Task: estimate the DFT-LDA result for Mg3AsH3 (Pm-3m) (remark: without LO-TO splitting).
Answer: maximum zone-center phonon frequency (no LO-TO splitting) 609 cm^-1

Task: estimate the GGA-PBE result for tetragonal NbNO (I4_1md) (at 8 gigapascals) (remark: without LO-TO splitting).
Answer: maximum zone-center phonon frequency (no LO-TO splitting) 782 cm^-1

Task: estimate the GGA-PBE result for trigonal Mg2SSe (P3m1) (at 1 gigapascals) (remark: without LO-TO splitting).
Answer: maximum zone-center phonon frequency (no LO-TO splitting) 332 cm^-1

Q: What does PET-OMat-S (machine-learned potential) give for rhombohedral PbAg2Ba (R-3m) (remark: without LO-TO splitting)?
A: The maximum zone-center phonon frequency (no LO-TO splitting) is 107 cm^-1.